## GdPSe3S (P-1, triclinic)
r2SCAN+rVV10 results
average Bader charge of Gd: 1.89 e
average Bader charge of P: 0.73 e
average Bader charge of Se: -0.58 e
average Bader charge of S: -0.89 e

## AlHf2N (R-3m, rhombohedral)
r2SCAN meta-GGA results
average Bader charge of Hf: 1.44 e
average Bader charge of Al: -0.91 e
average Bader charge of N: -1.98 e

## Au2Cu3Pd (Cmmm, orthorhombic)
r2SCAN meta-GGA results
average Bader charge of Pd: -0.25 e
average Bader charge of Cu: 0.32 e
average Bader charge of Au: -0.36 e

## CaBi3 (Cmcm)
r2SCAN+rVV10 results
average Bader charge of Ca: 1.36 e
average Bader charge of Bi: -0.45 e

## SnCdTl2Te4 (I-42m, tetragonal)
r2SCAN+rVV10 results
average Bader charge of Tl: 0.49 e
average Bader charge of Cd: 0.59 e
average Bader charge of Sn: 0.79 e
average Bader charge of Te: -0.59 e

## InTl3Br6 (P42/m, tetragonal)
r2SCAN+rVV10 results
average Bader charge of Tl: 0.72 e
average Bader charge of In: 1.53 e
average Bader charge of Br: -0.61 e

## Ti2NbSnN (Cmcm)
r2SCAN meta-GGA results
average Bader charge of Ti: 1.29 e
average Bader charge of Nb: 0.66 e
average Bader charge of Sn: -1.36 e
average Bader charge of N: -1.89 e

## Rh12CoFe3 (P4/mmm, tetragonal)
r2SCAN meta-GGA results
average Bader charge of Fe: 0.79 e
average Bader charge of Co: 0.52 e
average Bader charge of Rh: -0.24 e

## BeRb2O2 (C2/m, monoclinic)
r2SCAN meta-GGA results
average Bader charge of Rb: 0.82 e
average Bader charge of Be: 1.72 e
average Bader charge of O: -1.68 e

## Rb2FeGaSe4 (Fddd)
r2SCAN+rVV10 results
average Bader charge of Rb: 0.83 e
average Bader charge of Fe: 1.03 e
average Bader charge of Ga: 1.05 e
average Bader charge of Se: -0.93 e

## ZnAgMg (Immm, orthorhombic)
r2SCAN meta-GGA results
average Bader charge of Mg: 1.56 e
average Bader charge of Ag: -1.09 e
average Bader charge of Zn: -0.47 e

## SnCa2S4 (Pbam, orthorhombic)
r2SCAN meta-GGA results
average Bader charge of Ca: 1.53 e
average Bader charge of Sn: 1.71 e
average Bader charge of S: -1.19 e